DFT results

Task: estimate the r²SCAN+rVV10 result for tetragonal (P42/nmc) ZrO2 (clamped to the polar phase's (011) plane at +3% biaxial strain, in its own lowest orientation) (remark: the tetragonal cell is distorted, and is tetragonal only on average).
Answer: mean Born effective charge of Zr 5.34 e and mean Born effective charge of O -2.67 e